1. the reactant complex of the gas-phase abstraction Zn(C2H5)2 + OH → Zn(CH3CH)(C2H5) + H2O, doublet: ωB97X-D3(BJ) S − S(separated reactants) at 298 K and 1 bar -119.1 J/(mol K), r(Zn–O) for the extra bond linking the two reactants 1.80 Å, MBO(Zn–O) for the additional bond between reactants 1 and 2 0.94, sum of Hirshfeld charges on the atoms of the first reactant 0.35 e, net spin population (α − β) on the first reactant moiety 0.99
2. intermediate species formed as SiH$_{3}$N(CH$_{3}$)$_{2}$ and HI undergo gas-phase protonolysis to SiH$_{3}$I and HN(CH$_{3}$)$_{2}$, singlet, whose only reacting bonds are the old Si-N and the new H-N: ωB97X-D3(BJ) S − S(separated reactants) at 298 K and 1 bar -138.4 J/(mol K), sum of Hirshfeld charges on the atoms of the first reactant 0.43 e
3. precursor complex for gas-phase conversion of Si(OCH$_{3}$)$_{3}$(CH$_{2}$CH$_{2}$CH$_{3}$) and HOSiH$_{2}$OSiH$_{2}$OH into Si(OCH$_{3}$)$_{2}$(CH$_{2}$CH$_{2}$CH$_{3}$)(OSiH$_{2}$OSiH$_{2}$OH) and CH$_{3}$OH, singlet; second reactant: a molecular model of a pair of neighbouring silanols; surface modeled: silica: ωB97X-D3(BJ) S − S(separated reactants) at 298 K and 1 bar -190.5 J/(mol K), sum of Hirshfeld charges on the atoms of the first reactant 0.20 e
4. ligand-transfer intermediate in the gas-phase reaction SnCl$_{2}$ + Al(CH$_{3}$)$_{3}$ → Sn(CH$_{3}$)Cl + Al(CH$_{3}$)$_{2}$Cl, singlet, with both the old and the new bonds: ωB97X-D3(BJ) S − S(separated reactants) at 298 K and 1 bar -175.2 J/(mol K), sum of Hirshfeld charges on the atoms of the first reactant 0.03 e
5. reactant-side complex on the gas-phase pathway from HfCl$_{4}$ + SiH(OSiH$_{3}$)$_{3}$ to Hf(Si(OSiH$_{3}$)$_{3}$)Cl$_{3}$ + HCl, singlet; second reactant: a molecular model of a hydride; surface modeled: silica: ωB97X-D3(BJ) S − S(separated reactants) at 298 K and 1 bar -186.1 J/(mol K), length of the shorter additional bond between the reactants (Hf-O) 2.31 Å, bond order (Mayer) of the shorter extra hafnium–oxygen bond joining the two reactants 0.28, d(Hf–O) of the longer extra bond linking the two reactants 2.32 Å, Hf–O Mayer bond order (longer extra bond linking the reactants) 0.28, sum of Hirshfeld charges on the atoms of the first reactant -0.26 e
6. reactant complex of the gas-phase ligand exchange Rh(CH2CHCHCH2)Cp + AlCl3 → Rh(CH2CHCHCH2)Cl + AlCpCl2, singlet: ωB97X-D3(BJ) S − S(separated reactants) at 298 K and 1 bar -190.7 J/(mol K), r(Rh–Al) for the extra bond linking the two reactants 2.55 Å, MBO(Rh–Al) for the additional bond between reactants 1 and 2 0.38, sum of Hirshfeld charges on the atoms of the first reactant 0.48 e
7. reactant-side complex on the gas-phase pathway from MoCl$_{5}$ + Si(OH)(OSiH$_{3}$)$_{3}$ to Mo(OSi(OSiH$_{3}$)$_{3}$)Cl$_{4}$ + HCl, doublet; second reactant: a molecular model of a lone silanol; surface modeled: silica: ωB97X-D3(BJ) S − S(separated reactants) at 298 K and 1 bar -209.1 J/(mol K), sum of Hirshfeld charges on the atoms of the first reactant -0.05 e, net spin population (α − β) on the first reactant moiety 0.98
8. TaBr$_{5}$···N$_{2}$H$_{4}$ precursor complex on the gas-phase protolysis pathway to Ta(NH$_{2}$NH)Br$_{4}$ + HBr, singlet: ωB97X-D3(BJ) S − S(separated reactants) at 298 K and 1 bar -147.5 J/(mol K), sum of Hirshfeld charges on the atoms of the first reactant -0.21 e
9. reaction intermediate of WO2Cl2 + AlH3 → WH(O)2Cl + AlH2Cl (ligand exchange, gas phase), singlet, with both the old and the new bonds: ωB97X-D3(BJ) S − S(separated reactants) at 298 K and 1 bar -143.8 J/(mol K), r(W–Al) for the extra bond linking the two reactants 3.07 Å, MBO(W–Al) for the additional bond between reactants 1 and 2 0.20, sum of Hirshfeld charges on the atoms of the first reactant -0.04 e
10. precursor complex for gas-phase conversion of CH$_{3}$CH$_{2}$OH and Si(NH$_{2}$)$_{4}$ into NH$_{3}$ and Si(NH$_{2}$)$_{3}$(OCH$_{2}$CH$_{3}$), singlet; second reactant: a molecular model of an amino group; surface modeled: silicon nitride: ωB97X-D3(BJ) S − S(separated reactants) at 298 K and 1 bar -144.0 J/(mol K), sum of Hirshfeld charges on the atoms of the first reactant -0.06 e
11. initial complex formed by CoCl$_{2}$ and SiH$_{4}$ en route to Co(SiH$_{3}$)Cl and HCl via gas-phase silylation, quartet: ωB97X-D3(BJ) S − S(separated reactants) at 298 K and 1 bar -111.8 J/(mol K), length of the shorter additional bond between the reactants (Co-H) 2.01 Å, bond order (Mayer) of the shorter extra cobalt–hydrogen bond joining the two reactants 0.18, d(Co–H) of the longer extra bond linking the two reactants 2.02 Å, Co–H Mayer bond order (longer extra bond linking the reactants) 0.18, sum of Hirshfeld charges on the atoms of the first reactant -0.22 e
12. the reactant complex of the gas-phase abstraction Ru(cymene)(chd) + H → Ru(cyclo[C(C(CH3)2)CHCHC(CH3)CHCH])(chd) + H2, doublet; chd: 1,3-cyclohexadiene, cymene: p-cymene: ωB97X-D3(BJ) S − S(separated reactants) at 298 K and 1 bar -97.0 J/(mol K), r(Ru–H) for the extra bond linking the two reactants 1.62 Å, MBO(Ru–H) for the additional bond between reactants 1 and 2 0.83, sum of Hirshfeld charges on the atoms of the first reactant 0.10 e, net spin population (α − β) on the first reactant moiety 0.91
13. the reactant complex of the gas-phase reaction Ru(C6H6) + Si(OH)3(Si(OH)3) → Ru(Si(OH)3)2(C6H6), triplet; second reactant: a molecular model of an oxygen vacancy, which is an Si-Si bond; surface modeled: silica: ωB97X-D3(BJ) (ωB97X-V for some structures) S − S(separated reactants) at 298 K and 1 bar -165.6 J/(mol K)
14. reactant complex of the gas-phase abstraction TaH3Cp2 + H → TaH2Cp2 + H2, doublet: ωB97X-D3(BJ) S − S(separated reactants) at 298 K and 1 bar -63.7 J/(mol K), sum of Hirshfeld charges on the atoms of the first reactant -0.02 e, net spin population (α − β) on the first reactant moiety 0.04
15. reactant complex (RC) for the ligand-exchange reaction Al(CH$_{3}$)$_{2}$Cl + SiH$_{3}$N(CH$_{3}$)$_{2}$ → Al(N(CH$_{3}$)$_{2}$)(CH$_{3}$)$_{2}$ + SiH$_{3}$Cl in the gas phase, singlet: ωB97X-D3(BJ) S − S(separated reactants) at 298 K and 1 bar -200.5 J/(mol K), sum of Hirshfeld charges on the atoms of the first reactant -0.29 e
16. ligand-transfer intermediate in the gas-phase reaction MoF$_{6}$ + TiCl$_{4}$ → MoClF$_{5}$ + TiCl$_{3}$F, singlet, with both the old and the new bonds: ωB97X-D3(BJ) S − S(separated reactants) at 298 K and 1 bar -146.5 J/(mol K), sum of Hirshfeld charges on the atoms of the first reactant -0.02 e
17. reactant complex of the gas-phase ligand exchange SiH3N(CH3)2 + Al(N(CH3)2)3 → SiH2(N(CH3)2)2 + AlH(N(CH3)2)2, singlet: ωB97X-D3(BJ) S − S(separated reactants) at 298 K and 1 bar -206.4 J/(mol K), r(N–Al) for the extra bond linking the two reactants 1.98 Å, MBO(N–Al) for the additional bond between reactants 1 and 2 0.61, sum of Hirshfeld charges on the atoms of the first reactant 0.06 e
18. reactant complex of the gas-phase reaction Ru(C2H5)Cp(CO) + Si(OH)(OSiH3)3 → RuH(OSi(OSiH3)3)(C2H5)Cp(CO), singlet; second reactant: a molecular model of a lone silanol; surface modeled: silica: ωB97X-D3(BJ) S − S(separated reactants) at 298 K and 1 bar -211.4 J/(mol K), sum of Hirshfeld charges on the atoms of the first reactant 0.15 e
19. pre-reactive complex of the abstraction Ga(CH$_{3}$)$_{3}$ + H → Ga(CH$_{2}$)(CH$_{3}$)$_{2}$ + H$_{2}$ in the gas phase, doublet: ωB97X-D3(BJ) S − S(separated reactants) at 298 K and 1 bar -76.2 J/(mol K), r(Ga–H) for the extra bond linking the two reactants 1.58 Å, MBO(Ga–H) for the additional bond between reactants 1 and 2 0.94, sum of Hirshfeld charges on the atoms of the first reactant 0.16 e, net spin population (α − β) on the first reactant moiety 0.98
20. prereactive complex in the gas-phase abstraction reaction of MoO$_{2}$I$_{2}$ with CH$_{3}$ forming MoO$_{2}$I and CH$_{3}$I, doublet: ωB97X-D3(BJ) S − S(separated reactants) at 298 K and 1 bar -121.0 J/(mol K), r(Mo–C) for the extra bond linking the two reactants 2.09 Å, MBO(Mo–C) for the additional bond between reactants 1 and 2 1.08, sum of Hirshfeld charges on the atoms of the first reactant 0.08 e, net spin population (α − β) on the first reactant moiety 1.00
21. product-side complex on the gas-phase ligand-exchange pathway from Hf(CH$_{3}$O)$_{4}$ + AlH$_{3}$ to HfH(CH$_{3}$O)$_{3}$ + AlH$_{2}$(CH$_{3}$O), singlet: ωB97X-D3(BJ) S − S(separated reactants) at 298 K and 1 bar -152.9 J/(mol K), r(O–Al) for the extra bond linking the two reactants 1.83 Å, MBO(O–Al) for the additional bond between reactants 1 and 2 0.65, sum of Hirshfeld charges on the atoms of the first reactant 0.16 e
22. intermediate of the gas-phase ligand exchange Ti(N(CH3)2)4 + AlH3 → TiH(N(CH3)2)3 + AlH2(N(CH3)2), singlet, with both the old and the new bonds: ωB97X-D3(BJ) S − S(separated reactants) at 298 K and 1 bar -175.3 J/(mol K), r(Ti–Al) for the extra bond linking the two reactants 2.87 Å, MBO(Ti–Al) for the additional bond between reactants 1 and 2 0.19, sum of Hirshfeld charges on the atoms of the first reactant 0.18 e
23. the reactant complex of the gas-phase protolysis ScCl3 + (CH3)2NNH2 → Sc(CH3N(CH3)NH)Cl2 + HCl, singlet: ωB97X-D3(BJ) S − S(separated reactants) at 298 K and 1 bar -166.8 J/(mol K), sum of Hirshfeld charges on the atoms of the first reactant -0.47 e
24. the reactant complex of the gas-phase abstraction Zn(C2H5)2 + H → Zn(C2H4)(C2H5) + H2, doublet: ωB97X-D3(BJ) S − S(separated reactants) at 298 K and 1 bar -79.4 J/(mol K), r(Zn–H) for the extra bond linking the two reactants 1.55 Å, MBO(Zn–H) for the additional bond between reactants 1 and 2 0.94, sum of Hirshfeld charges on the atoms of the first reactant 0.19 e, net spin population (α − β) on the first reactant moiety 0.98
25. gas-phase RuCl2(CO)3···AlH3 adduct formed prior to ligand exchange to RuHCl(CO)3 and AlH2Cl, singlet: ωB97X-D3(BJ) S − S(separated reactants) at 298 K and 1 bar -141.2 J/(mol K), sum of Hirshfeld charges on the atoms of the first reactant 0.33 e
26. complex between the products MoF$_{5}$ and HF of the gas-phase MoF$_{6}$ + H abstraction reaction, doublet: ωB97X-D3(BJ) S − S(separated reactants) at 298 K and 1 bar -53.9 J/(mol K), sum of Hirshfeld charges on the atoms of the first reactant -0.26 e, net spin population (α − β) on the first reactant moiety 1.00
27. pre-reaction complex of the gas-phase insertion SiH$_{3}$N(CH$_{3}$)$_{2}$ + SiF$_{2}$ → CH$_{3}$N(CH$_{3}$)SiH$_{2}$SiHF$_{2}$, singlet: ωB97X-D3(BJ) S − S(separated reactants) at 298 K and 1 bar -178.3 J/(mol K), r(N–Si) for the extra bond linking the two reactants 2.07 Å, MBO(N–Si) for the additional bond between reactants 1 and 2 0.51, sum of Hirshfeld charges on the atoms of the first reactant 0.28 e
28. the reactant complex of the gas-phase reaction Ru(acac)2(CO) + SiH3OH → RuH(OSiH3)(acac)2(CO), singlet; second reactant: a molecular model of a lone silanol, in its smallest model; surface modeled: silica; acac: acetylacetonate: ωB97X-D3(BJ) S − S(separated reactants) at 298 K and 1 bar -176.6 J/(mol K), r(Ru–Si) for the extra bond linking the two reactants 2.56 Å, MBO(Ru–Si) for the additional bond between reactants 1 and 2 0.51, r(Ru–H) for the extra bond linking the two reactants 1.66 Å, MBO(Ru–H) for the additional bond between reactants 1 and 2 0.45, sum of Hirshfeld charges on the atoms of the first reactant 0.04 e
29. product-side complex on the gas-phase ligand-exchange pathway from MoBr$_{4}$ + AlH(CH$_{3}$)$_{2}$ to MoHBr$_{3}$ + Al(CH$_{3}$)$_{2}$Br, triplet: ωB97X-D3(BJ) S − S(separated reactants) at 298 K and 1 bar -158.7 J/(mol K), r(Br–Al) for the extra bond linking the two reactants 2.49 Å, MBO(Br–Al) for the additional bond between reactants 1 and 2 0.49, sum of Hirshfeld charges on the atoms of the first reactant 0.02 e, net spin population (α − β) on the first reactant moiety 1.98
30. product-side complex on the gas-phase ligand-exchange pathway from BBr$_{3}$ + Zn(C$_{2}$H$_{5}$)$_{2}$ to BBr$_{2}$CH$_{2}$CH$_{3}$ + Zn(C$_{2}$H$_{5}$)Br, singlet: ωB97X-D3(BJ) S − S(separated reactants) at 298 K and 1 bar -172.5 J/(mol K), length of the shorter additional bond between the reactants (Br-Zn) 2.60 Å, bond order (Mayer) of the shorter extra bromine–zinc bond joining the two reactants 0.42, d(Br–Zn) of the longer extra bond linking the two reactants 2.61 Å, Br–Zn Mayer bond order (longer extra bond linking the reactants) 0.41, sum of Hirshfeld charges on the atoms of the first reactant -0.14 e
31. reactant complex of the gas-phase reaction Ru(chd)(CO)2 + HOSiH2OSiH2OH → RuH(OSiH2OSiH2OH)(chd)(CO)2, singlet; second reactant: a molecular model of a pair of neighbouring silanols; surface modeled: silica; chd: 1,3-cyclohexadiene: ωB97X-D3(BJ) S − S(separated reactants) at 298 K and 1 bar -202.9 J/(mol K), r(Ru–Si) for the extra bond linking the two reactants 2.38 Å, MBO(Ru–Si) for the additional bond between reactants 1 and 2 0.73, r(Ru–H) for the extra bond linking the two reactants 1.64 Å, MBO(Ru–H) for the additional bond between reactants 1 and 2 0.57, sum of Hirshfeld charges on the atoms of the first reactant 0.20 e
32. the reactant complex of the gas-phase reaction HfI4 + Si(NH2)3 → HfI3 + SiI(NH2)3, doublet; second reactant: a molecular model of a K centre, which is a threefold Si with an unpaired electron; surface modeled: silicon nitride: ωB97X-D3(BJ) S − S(separated reactants) at 298 K and 1 bar -196.1 J/(mol K), r(Hf–N) for the extra bond linking the two reactants 2.37 Å, MBO(Hf–N) for the additional bond between reactants 1 and 2 0.46, sum of Hirshfeld charges on the atoms of the first reactant -0.29 e, net spin population (α − β) on the first reactant moiety 0.17